| formula | symmetry | system | functional | ΔHf [eV/atom] |
|---|---|---|---|---|
| tetragonal Zn4PtO5 (zinc platinum oxide) | No. 131 | - | r2SCAN | -1.37 |
| rhombohedral La2BiN (lanthanum bismuth nitride) | No. 166 | - | r2SCAN+rVV10 | -1.22 |
| monoclinic ZnScGaO4 (zinc scandium gallium oxide) | No. 10 | no spin | r2SCAN | -2.59 |
| cubic Sc3ZrP4 (scandium zirconium phosphide) | No. 221 | - | r2SCAN | -1.68 |
| rhombohedral SrNdAlGeO6 | No. 146 | - | r2SCAN | -3.02 |
| hexagonal AlHf3N2 (aluminum hafnium nitride) | No. 194 | - | r2SCAN | -1.41 |
| trigonal Mg3Si2Se6 | No. 163 | - | r2SCAN+rVV10 | -1.03 |
| W3O8(SO4) | P1 | - | HSE06+D3 | -1.81 |
| tetragonal intermetallic ScAl | No. 75 | - | r2SCAN | -0.43 |
| SmRh2Si2 | I4/mmm | - | r2SCAN | -1.19 |
| monoclinic CaY2HfSe6 (calcium yttrium hafnium selenide) | No. 12 | - | r2SCAN+rVV10 | -2.01 |
| hexagonal Mo8N7 (molybdenum nitride) | No. 187 | no spin | r2SCAN | -0.41 |